First-principles data

Compound & Space group & Functional & Result & expt. \\
\hline
GaSbAs$_2$ & P$\bar{4}$m2, #115 & LDA & D(E) averaged from about 0.2 eV below to about 0.2 eV above E$_F$ 0.489 states/eV per atom; average v$_F$ 5.433 10⁵ m/s & - \\
defect chalcopyrite CdIn$_2$Se$_4$ & - & HSE06@PBE & theoretical direct gap E$_g$,dir 1.674 eV & smallest direct gap = 1.49 eV (β, absorption edge) \\